First-principles data

formula	symmetry	case	theory	remark	result
MnBeTe2	Cm	-	DFT (PBEsol)	not the ground state; doubtful: the cell and its end members may not have kept one structure	ΔH_mix relative to BeTe (F-43m) and MnTe (F-43m) 12.34 meV per atom
Co3Ni	R-3m	(11-20) surface, 7.3 Å film	DFT (r2SCAN)	-	density of electronic states g(E) within roughly 0.2 eV on either side of the Fermi level 0.887 states/eV per atom; DOS spin polarization near E_F -64.18 %; largest on-site spin moment 2.077 μB
Zr3O	R-3c	-	DFT (r2SCAN)	-	calculated E_g 0.00 eV
HgZn2S2Se	P3m1	Ag incorporated on the Hg sublattice, 1 out of 4	PET-OMat-S (machine-learned potential)	-	ΔE_sub 0.43 eV
CrAl4	-	(101)-cut slab, t_film ≈ 12 Å, surface ∥ parent {215}_tet	rMS-RPBEl	-	density of electronic states g(E) within roughly 0.2 eV on either side of the Fermi level 0.456 states/eV per atom; DOS spin polarization near E_F -18.81 %; largest on-site spin moment 2.773 μB
Li2TeI6	R-3	2D form, 1 monolayer	MGGAC	-	CBM depth below vacuum 4.21 eV
LaPtAlSi2	I4mm	(100)-oriented surface, 6.5-Å-thick slab	PET-OMAD-S (machine-learned potential)	-	surface formation energy 1.04 J/m²
AsP5	-	neutral P vacancy (site 4 of 5) in a sheet, 30-atom cell, As-rich	LAK	doubtful: it includes the strain energy of another functional's geometry	E_f 1.63 eV
Y6As5Bi	C2/m	-	DFT (r2SCAN)	-	density of electronic states g(E) within roughly 0.4 eV on either side of the Fermi level 0.094 states/eV per atom
AlB3N4	P-43m	neutral N vacancy, 64 atoms per supercell	DFT (PBEsol)	-	cell spin magnetic moment 0.999 μB; largest on-site spin moment 0.115 μB
Al2Te5	C2/m	-	vdW-DF3-opt1	-	calculated smallest valence-to-conduction band gap at the same k-point 1.300 eV
MgPd7Sb2As2	C2/m	neutral B interstitial, 48-atom cell, chemical potentials of the pure elements	DFT (PBEsol)	doubtful	E_f 0.45 eV